Ca8PdN4 [F-43m]
functional: DFT (r2SCAN)
Bader volume averaged over Ca sites: 16.0 Å3
Bader volume averaged over Pd sites: 50.1 Å3
Bader volume averaged over N sites: 23.6 Å3

Cs3Cu3P2 [R-3m]
functional: r2SCAN+rVV10 shifted to the HSE06 gap
calculated energy difference ΔE (absorption onset minus band gap): 0.21 eV
direct absorption onset at α = 10 μm⁻¹: 2.54 eV
direct absorption coefficient at 589 nm: 1.4 per μm
theoretical maximum power conversion efficiency of a 0.5 μm thick solar cell from direct absorption: 18.2 %

Y2FeSn4 [Amm2]
functional: DFT (r2SCAN)
magnitude of the Fe spin magnetic moment with spin-orbit coupling: 2.33 μ_B

potassium molybdate [C2/m]
functional: DFT (r2SCAN)
elastic constant C11: 63.0 GPa
elastic constant C12: 20.6 GPa
elastic constant C13: 21.1 GPa
elastic constant C22: 50.8 GPa
elastic constant C23: 14.4 GPa
elastic constant C33: 75.4 GPa

Ti2VNi2Al5 [P4/mbm]
functional: DFT (r2SCAN)
calculated E_gap: 0.0 eV

TbHoCF2 [P3m1]
functional: DFT (r2SCAN)
heat of formation: -2.7 eV atom⁻¹

Mg2AuIn [P4/mmm]
functional: DFT (r2SCAN)
elastic constant C11: 82.8 GPa
elastic constant C12: 53.2 GPa
elastic constant C13: 51.8 GPa
elastic constant C33: 65.7 GPa
elastic constant C44: 23.0 GPa
elastic constant C66: 37.9 GPa

C3H10I3NO3Pb [C2]
functional: hybrid DFT (HSE06)
calculated E_gap: 2.8 eV

SnPo [R3m]
functional: r2SCAN+rVV10
electron occupation of the 5s subshell per tin atom: 1.9
centre of gravity of the occupied Sn 5s states with respect to the top of the valence band: -6.59 eV
electron occupation of the 5p subshell per tin atom: 2.1
centre of gravity of the occupied Sn 5p states with respect to the top of the valence band: -3.17 eV
electron occupation of the 6p subshell per polonium atom: 4.2
centre of gravity of the occupied Po 6p states with respect to the top of the valence band: -2.86 eV

KBaNpO4 [I4mm]
functional: r2SCAN+U
largest sphere-integrated spin magnetic moment: 1.74 μ_B

Tl3YPu2S6 [C2/m]
functional: hybrid DFT (HSE06)
calculated E_gap: 2.5 eV

Cs2NaGdAt6 [Fm-3m]
functional: r2SCAN+rVV10
site-resolved magnetic moment (Gd): 7.01 μ_B

IrAl6 [Cmcm]
functional: DFT (r2SCAN)
average volume per atom: 16 A^3/atom

AmB2O4Cl [P-1]
functional: DFT (r2SCAN)
magnetic polarization J: 0.68 T

Zn2InF8 [P-1]
functional: r2SCAN+rVV10
bulk modulus B: 43 GPa

YHfPt2 [P21/m]
functional: DFT (r2SCAN)
lightness (L*): 79
redness (a*): -2
b*: 13
chroma in the CIE L*a*b* colour space: 13